Calculations on non-crystalline (ZnO)0.642(Ga2O3)0.235(SiO2)0.123 with r2SCAN with HSE06's shift (remark: a learned potential made the glass) yield a n(633 nm) of 1.888.
Calculations on a-Hf–Zr–Al–O (18.4 at.% Hf, 11.2 at.% Zr, 4.4 at.% Al and 65.9 at.% O) with r2SCAN+rVV10 (remark: a learned potential made the glass) yield a density of 7.550 g/cm³, an E-modulus of 152 GPa, a mean cation coordination number of 6.25, an avg. bond length of 2.080 Å and an energy of formation of -3.65 eV atom⁻¹.
Calculations on non-crystalline Zr0.47La0.28Al0.25O0.96N0.52 with r2SCAN with HSE06's shift (remark: a learned potential made the glass) yield a calculated Tauc gap energy E_T of 3.45 eV and a n(633 nm) of 2.273.
Calculations on a-Mo59Nb25Ti16 (at.%) with DFT (r2SCAN) (remark: a learned potential made the glass) yield a density of 8.640 g/cm³, an average CN of 12.9, an avg. bond length of 2.930 Å and an energy of formation of 0.220 eV atom⁻¹.
Calculations on amorphous Y74Hf14Al12 oxide with r2SCAN+rVV10 (remark: a learned potential made the glass) yield a density of 5.652 g/cm³, an E-modulus of 126 GPa, a mean cation coordination number of 6.10, an avg. bond length of 2.224 Å and an energy of formation of -3.76 eV atom⁻¹.
Calculations on non-crystalline As41Te39.5Se19.5 (at.%) with hybrid DFT (HSE06) (remark: a learned potential made the glass) yield a calculated E_g (without band tails) of 1.53 eV.
Calculations on non-crystalline (TiO2)0.74(HfO2)0.19(BaO)0.07 with r2SCAN with HSE06's shift (remark: a learned potential made the glass) yield a calculated Tauc gap energy E_T of 4.15 eV and a n(633 nm) of 2.302.
Calculations on amorphous Ta66Hf13Si12Zr9 oxide with r2SCAN with HSE06's shift (remark: a learned potential made the glass) yield a calculated Tauc gap energy E_T of 4.78 eV and a n(633 nm) of 2.053.
With DFT (r2SCAN), we obtain for non-crystalline (In2O3)0.418(SnO2)0.312(WO3)0.27 (remark: a learned potential made the glass) a static relative permittivity of 18.0.
With DFT (r2SCAN), we obtain for non-crystalline In2O3–SiO2 (68.1 mol% In2O3, 31.9 mol% SiO2) (remark: a learned potential made the glass) a static relative permittivity of 14.1.
With r2SCAN+rVV10, we obtain for non-crystalline Ge48As11Te27Se14 (at.%) (remark: a learned potential made the glass) a density of 5.281 g/cm³, an E-modulus of 34.1 GPa, an average CN of 3.09, an avg. bond length of 2.587 Å and an energy of formation of 0.0278 eV atom⁻¹.
Calculations on amorphous Y49Ti26Hf16Zr9 oxide with DFT (r2SCAN) (remark: a learned potential made the glass) yield a static relative permittivity of 22.8.
Calculations on non-crystalline (ZnO)0.626(Al2O3)0.099(SiO2)0.198(SnO2)0.077 with DFT (r2SCAN) (remark: a learned potential made the glass) yield a static relative permittivity of 11.0.
With r2SCAN with HSE06's shift, we obtain for non-crystalline (In2O3)0.29(SnO2)0.323(ZrO2)0.245(MgO)0.142 (remark: a learned potential made the glass) a n(633 nm) of 2.064.
With a learned potential, we obtain for non-crystalline Si0.52Al0.3Y0.18O0.99N0.51 a density of 3.295 g/cm³, a number density (ρ_N) of 80.48 atoms/nm³ and a mean cation coordination number of 4.529.
Calculations on non-crystalline Ge26Te49S25 (at.%) with DFT (r2SCAN) (remark: a learned potential made the glass) yield a static relative permittivity of 16.8.